Simulation summary

| crystal | symmetry | theory | result |
|---|---|---|---|
| BaAuSn2As | No. 63 | r2SCAN+rVV10 | absorptive part of the interband relative permittivity at 3 eV 14; absorptive part of the interband relative permittivity at 5 eV 5.7 |
| Tl2Ni2NpS4 | No. 12 | DFT (r2SCAN) | calculated smallest valence-to-conduction band separation at the same k-point 0.45 eV; calculated band gap with SOC 0.38 eV |
| BiCoRuO6 | No. 149 | r2SCAN+U | Vzz(Bi) -8.55 ×10²¹ V/m²; EFG asymmetry parameter η at the Bi site 0.00; magnitude of CQ(Bi) 87.2 MHz; position of the highest-frequency peak in the bismuth NQR spectrum 14.5 MHz; Vzz(Co) 0.11 ×10²¹ V/m²; EFG asymmetry parameter η at the Co site 0.00 |
| Sc3In3ZrSe8 | No. 166 | r2SCAN+rVV10 | D(EF) 0.021 per eV per atom |
| V2SnC | R-3m | DFT (r2SCAN) | formation enthalpy -0.37 eV per atom |
| Sr2Pd2Ag3 | No. 12 | DFT (r2SCAN) | formation enthalpy -0.36 eV per atom |
| CrCm6Ge2S14 | No. 1 | DFT (r2SCAN) | distance to the convex hull 0.0 meV/atom; cohesion energy 4.97 eV per atom; density ρ 7.00 g/cm³; total magnetization 0.00 μB per formula unit; energy of formation including the spin-orbit interaction -1.676 eV per atom |
| Sc5Se4 | I4/m | DFT (r2SCAN) | average net Bader charge per Sc atom 1.29 e; average net Bader charge per Se atom -1.61 e |
| Mg2MnPd5 | No. 55 | DFT (r2SCAN) | resistivity–mean free path product along the worst axis 19.4 ×10⁻¹⁶ Ω m² |
| Ca4MgAg3 | No. 123 | DFT (r2SCAN) | D(EF) 0.86 per eV per atom |
| Rb2Ni3S4 | No. 69 | DFT (r2SCAN) | average volume per atom 22.3 Å^3/atom |
| Ba2Ag3Zn4Sn | No. 115 | DFT (r2SCAN) | elastic modulus c11 76.8 GPa; elastic modulus c12 27.5 GPa; elastic modulus c13 47.2 GPa; elastic modulus c33 67.6 GPa; elastic modulus c44 15.7 GPa; elastic modulus c66 8.2 GPa |
| Na2NiS2 | No. 36 | DFT (r2SCAN) | average volume per atom 18.6 Å^3/atom |
| Ra4Au3 | No. 12 | DFT (r2SCAN) | average volume per atom 45.8 Å^3/atom |
| Sc8CO3N3 | No. 166 | DFT (r2SCAN) | λ_dip (reflectance) 460 nm; dip reflectance 15 % |
| LuRh | No. 221 | DFT (r2SCAN) | Lu 5d projected DOS at the Fermi level (states/eV per Lu atom) 0.24; Lu 4f projected DOS at the Fermi level (states/eV per Lu atom) 0.001; Rh 4d projected DOS at the Fermi level (states/eV per Rh atom) 0.30 |